DFT results

When a Zn atom (bonded to 5 O; 3.86 Å from the defect) at an O vacancy holding two H (charge +2; as one H on metal and a hydroxyl; the missing O was bonded to 2 In and 2 Ga; nearest metals Ga at 1.8 Å, In at 2.0 Å, Ga at 2.4 Å, In at 2.6 Å and In at 3.7 Å) in amorphous InGaZnO4 quenched at 270 K/ps is calculated with LAK on r²SCAN geometries (remark: such values missed their lab check; a learned potential made the glass; the sign means little, as η is near 1), the quadrupole coupling C_Q of ⁶⁷Zn is -13.0 MHz. We ran LAK on r²SCAN geometries on a Zn atom (neighbours O at 1.83, 1.84 and 2.00 Å; nearest metal Zn at 2.94 Å; 2.37 Å from the defect) at an O vacancy (charge +2; the missing O was bonded to 4 Zn; nearest metals Zn at 2.4 Å, Zn at 2.5 Å, Zn at 2.6 Å, Zn at 2.6 Å and Zn at 3.3 Å) in amorphous In-Zn-O with In:Zn = 1:3 (remark: such values missed their lab check; a learned potential made the glass; includes a lasting rearrangement of the glass) and found that its quadrupole coupling C_Q of ⁶⁷Zn is 53.3 MHz and its field-gradient asymmetry η is 0.65. When a Zn atom (bonded to 4 O; 3.92 Å from the defect) at an O vacancy (charge +2; the missing O was bonded to 1 In, 1 Ga and 2 Zn; nearest metals Zn at 1.7 Å, In at 2.3 Å, Ga at 2.5 Å, Zn at 3.1 Å and Zn at 3.3 Å) in amorphous oxide with a metal composition of In:Ga:Zn = 1:1:2 is calculated with LAK on r²SCAN geometries (remark: such values missed their lab check; a learned potential made the glass; includes a lasting rearrangement of the glass), the quadrupole coupling C_Q of ⁶⁷Zn is -14.3 MHz. When a Zn atom (with a share of the trapped electrons; neighbours O at 1.90, 2.03 and 2.14 Å; nearest metal In at 2.45 Å; 2.64 Å from the defect) at interstitial H (charge -1; as a hydroxyl; nearest metals Ga at 2.5 Å, Zn at 2.6 Å, Zn at 2.6 Å, In at 2.6 Å and Zn at 2.7 Å) in amorphous oxide with a metal composition of In:Ga:Zn = 1:1:4 is calculated with HSE06 on r²SCAN geometries (remark: such values missed their lab check; a learned potential made the glass; it may ionize in a larger cell; metals trap two of the electrons, and in HSE06 such forms are almost never as stable as charge +1), the quadrupole coupling C_Q of ⁶⁷Zn is -31.9 MHz and the field-gradient asymmetry η is 0.64. When a Zn atom (bonded to 4 O at 1.89 to 2.01 Å) in amorphous oxide with a metal composition of In:Ga:Zn = 1:2:1 (no defects, quench #2) is calculated with r²SCAN with semicore states (remark: such values missed their lab check; a learned potential made the glass), the quadrupole coupling C_Q of ⁶⁷Zn is 29.4 MHz. When a Zn atom (bonded to 4 O; 3.71 Å from the defect) at interstitial H (charge +1; as a hydroxyl; nearest metals Ga at 2.4 Å, Zn at 2.5 Å, Ga at 2.7 Å, Ga at 2.8 Å and Zn at 2.8 Å) in amorphous Ga-Zn-O with Ga:Zn = 2:1 is calculated with HSE06 on r²SCAN geometries (remark: such values missed their lab check; a learned potential made the glass), the quadrupole coupling C_Q of ⁶⁷Zn is -30.3 MHz. When a Zn atom (neighbours O at 1.92, 1.95, 1.98 and 2.01 Å; nearest metal Ga at 3.01 Å; 3.26 Å from the defect) at an O vacancy (charge +2; the missing O was bonded to 1 In, 1 Ga and 1 Zn; nearest metals Zn at 2.4 Å, In at 2.5 Å, Ga at 2.8 Å, Zn at 3.1 Å and Zn at 3.3 Å) in amorphous oxide with a metal composition of In:Ga:Zn = 1:3:2 is calculated with HSE06 on r²SCAN geometries (remark: such values missed their lab check; a learned potential made the glass), the quadrupole coupling C_Q of ⁶⁷Zn is 16.9 MHz and the field-gradient asymmetry η is 0.88. We ran LAK on r²SCAN geometries on a Zn atom (bonded to 4 O; 3.76 Å from the defect) at interstitial H (charge -1; as H on metal; nearest metals Zn at 1.6 Å, Zn at 1.7 Å, Zn at 2.7 Å, Zn at 2.8 Å and In at 2.8 Å) in amorphous In-Zn oxide (In:Zn = 1:5) (remark: such values missed their lab check; a learned potential made the glass; usually not the lowest form at this charge) and found that its quadrupole coupling C_Q of ⁶⁷Zn is -28.7 MHz. When a Zn atom (bonded to 4 O; 3.02 Å from the defect) at interstitial H (charge -1; as H on metal; nearest metals Zn at 1.6 Å, Zn at 1.7 Å, Zn at 2.7 Å, Zn at 3.0 Å and Zn at 3.0 Å) in amorphous oxide with a metal composition of In:Ga:Zn = 1:3:6 is calculated with LAK on r²SCAN geometries (remark: such values missed their lab check; a learned potential made the glass; usually not the lowest form at this charge; the sign means little, as η is near 1), the quadrupole coupling C_Q of ⁶⁷Zn is -27.1 MHz. We ran HSE06 on r²SCAN geometries on a Zn atom (bonded to 4 O; 3.47 Å from the defect) at interstitial H (charge -1; as H on metal; nearest metals Zn at 1.6 Å, Zn at 1.7 Å, Ga at 2.8 Å, Zn at 3.3 Å and Ga at 3.3 Å) in amorphous oxide with a metal composition of In:Ga:Zn = 2:1:2 (remark: such values missed their lab check; a learned potential made the glass; usually not the lowest form at this charge) and found that its quadrupole coupling C_Q of ⁶⁷Zn is 22.5 MHz. When a Zn atom (bonded to 5 O; 3.94 Å from the defect) at an O vacancy holding one H (charge -1; as H on metal; the missing O was bonded to 1 In, 1 Ga and 2 Zn; nearest metals Zn at 1.6 Å, In at 2.0 Å, In at 2.2 Å, Zn at 2.3 Å and Ga at 3.0 Å) in amorphous oxide with a metal composition of In:Ga:Zn = 4:2:3 is calculated with LAK on r²SCAN geometries (remark: such values missed their lab check; a learned potential made the glass; it may ionize in a larger cell; metals trap two of the electrons, and in HSE06 such forms are almost never as stable as charge +1), the quadrupole coupling C_Q of ⁶⁷Zn is 13.9 MHz. When a Zn atom (bonded to 5 O; 3.49 Å from the defect) at interstitial H (charge -1; as H on metal; nearest metals In at 1.8 Å, Ga at 2.6 Å, Zn at 2.7 Å, Zn at 2.7 Å and In at 2.7 Å) in amorphous In-Ga-Zn oxide (In:Ga:Zn = 2:1:1) is calculated with LAK on r²SCAN geometries (remark: such values missed their lab check; a learned potential made the glass; usually not the lowest form at this charge; includes a lasting rearrangement of the glass), the quadrupole coupling C_Q of ⁶⁷Zn is 22.2 MHz. When a Zn atom (bonded to 4 O; 3.50 Å from the defect) at an O vacancy holding one H (charge +1; as H on metal; the missing O was bonded to 1 In, 1 Ga and 2 Zn; nearest metals Zn at 1.9 Å, In at 2.0 Å, Ga at 2.9 Å, Zn at 3.5 Å and Zn at 3.6 Å) in amorphous oxide with a metal composition of In:Ga:Zn = 5:1:6 is calculated with LAK on r²SCAN geometries (remark: such values missed their lab check; a learned potential made the glass; includes a lasting rearrangement of the glass), the quadrupole coupling C_Q of ⁶⁷Zn is 26.3 MHz.